Calculated properties

A neutral titanium vacancy defect in Sb3 Ti2 Zn1 [P$\bar{4}$m2] (relative to the pure elements, supercell of 24 atoms) was studied in DFT (LDA) (remark: doubtful: it includes the strain energy of another functional's geometry), where its formation energy equals 2.38 eV.

Ga1 La2 Pd1 [P4/mmm] was studied in DFT-PBEsol, where its elastic tensor component C$_{33}$ equals 77.89 GPa, its elastic tensor component C$_{44}$ equals 18.66 GPa, its isotropic Poisson ratio (VRH) equals 0.373, its polycrystalline longitudinal sound velocity equals 3.469 km s⁻¹, its S-wave velocity of the polycrystalline material equals 1.561 km s⁻¹ and its Debye characteristic temperature from elastic data equals 180.1 K.

A (001) slab of Ge1 Pt1 Sr1 [P2$_1$3] (9.9 Å slab) was studied in PET-MAD-S 1.6 (machine-learned potential), where its surface energy γ equals 1.03 J m-2.

Na5BrI4 [I4/mmm] was studied in hybrid DFT (HSE06), where its volume equals 32.8 Å³/atom.